| Compound | Space group | System | Method | Remark | Result |
|---|---|---|---|---|---|
| RuRh$_{3}$Al$_{4}$ | P4/mmm | - | HSE06 | - | C33 403.4 GPa; C44 125.0 GPa; Hill-averaged Poisson ratio 0.254; aggregate compressional wave velocity V$_{P}$ 6.939 km s⁻¹; transverse acoustic velocity v$_{T}$ in polycrystalline form 3.986 km s⁻¹; Θ$_{D}$ (elastic) 560.0 K |
| SnPtO$_{4}$ | I4$_{1}$md | - | SCAN | - | computed VBM–CBM gap 1.33 eV |
| Sn$_{3}$HgSTe$_{3}$ | R3m | - | MACE-MPA-0 (machine-learned potential) | without LO-TO splitting | highest optical phonon frequency at Γ 153 1/cm |
| Ga$_{4}$P$_{3}$Bi | I$\bar{4}$2m | - | HSE06 | - | V/N 22.7 Å³/atom |
| Ti$_{2}$MoGe$_{6}$ | C222 | +1% biaxial strain in the (001) plane | HSE06 | - | density of states within about 0.2 eV of the Fermi energy 0.239 states/eV per atom; strain-induced change in total energy 3.027 meV/atom; average of the two in-plane principal stresses (tension taken as positive) 3.110 GPa |
| Ba3ZrTi2O9 | Cmmm | at 6 GPa | WC | - | V/N 12.9 Å³/atom |
| LaMn2GeSi | I4mm | - | PET-OMat-S (machine-learned potential) | - | E$_{f}$ -0.53 eV/atom |
| Hf$_{2}$ZrSn$_{2}$Se$_{10}$ | P$\bar{3}$m1 | +2% biaxial strain in the (0001) plane, other dimensions held | r2SCAN+D3(BJ) | - | computed E$_{g}$ (direct) 1.345 eV |
| C$_{12}$H$_{10}$Br$_{2}$ZnN$_{2}$O$_{4}$ | P$\bar{1}$ | - | r2SCAN+D3(BJ) | - | V/N 11.0 Å³/atom |
| chlorine azide | Cmc2$_{1}$ | at 1 GPa | rev-vdW-DF2 | - | electron band mass 1.39 mₑ |
| Ni$_{2}$GeSi | P2$_{1}$/m | +2% biaxial strain in the (001) plane, other dimensions held | r2SCAN | - | mean nearest-neighbor separation 2.314 Å; minimum distance from Si to its nearest neighbors 2.283 Å; maximum distance from Si to its first-shell neighbors 2.438 Å |
| Ba$_{3}$CaSn$_{2}$O$_{9}$ | P$\bar{3}$m1 | -1% biaxial strain in the (10-10) plane | vdW-DF-C09 | - | computed VBM–CBM gap 0.00 eV |